First-principles data

trigonal LiCeMg$_2$Ge$_2$ in P$\bar{3}$m1 by r2SCAN -> d$_{NN}$(Mg–Ge) 2.70 Å, d$_{NN}$(Li–Mg) 2.82 Å, d$_{NN}$(Ce–Ge) 3.16 Å
rhombohedral Y$_8$Ge$_3$AsTe$_4$ in R$\bar{3}$m by r²SCAN+rVV10 -> d$_{NN}$(Y–Ge) 2.88 Å, d$_{NN}$(Y–As) 2.90 Å, d$_{NN}$(Y–Te) 3.12 Å
tetragonal CaLaCo$_4$As$_4$ in P4/mmm by r2SCAN -> d$_{NN}$(Co–As) 2.32 Å, d$_{NN}$(Ca–As) 3.16 Å, d$_{NN}$(La–As) 3.23 Å
TiSnTe6 in C2/m by r²SCAN+rVV10 -> d$_{NN}$(Ti–Sn) 2.81 Å, shortest Te–Te bond length 2.83 Å, d$_{NN}$(Ti–Te) 2.83 Å, d$_{NN}$(Sn–Te) 2.87 Å
hexagonal La$_3$IrAl$_3$Ge$_2$ in P$\bar{6}$2m by r2SCAN -> d$_{NN}$(Ir–Al) 2.70 Å, d$_{NN}$(Al–Ge) 2.97 Å, d$_{NN}$(La–Ir) 3.01 Å
half-Heusler MnCuSb by r2SCAN -> d$_{NN}$(Cu–Sb) 2.64 Å, d$_{NN}$(Mn–Cu) 2.64 Å
tetragonal ScPd$_9$In$_2$ in P4/mmm by r2SCAN -> shortest Pd–Pd bond length 2.81 Å, d$_{NN}$(Sc–Pd) 2.81 Å, d$_{NN}$(Pd–In) 2.82 Å
tetragonal SrCuAuP in P4/nmm by r2SCAN -> d$_{NN}$(Cu–P) 2.37 Å, shortest Au–Au bond length 2.76 Å, d$_{NN}$(Sr–P) 3.08 Å
tetragonal YCoRuB$_2$ in I$\bar{4}$m2 by r2SCAN -> d$_{NN}$(Co–B) 2.05 Å, d$_{NN}$(Ru–B) 2.05 Å, d$_{NN}$(Y–Co) 3.00 Å
orthorhombic Am$_2$MoN$_4$ in Fddd by r2SCAN -> d$_{NN}$(Mo–N) 1.86 Å, d$_{NN}$(Am–N) 2.35 Å
AgMn3(BO3)4 in R32 by r²SCAN+U -> d$_{NN}$(B–O) 1.36 Å, d$_{NN}$(Mn–O) 1.86 Å, d$_{NN}$(Ag–O) 2.42 Å
orthorhombic LaZrS$_3$ in Pnma by r2SCAN -> d$_{NN}$(Zr–S) 2.53 Å, d$_{NN}$(La–S) 2.98 Å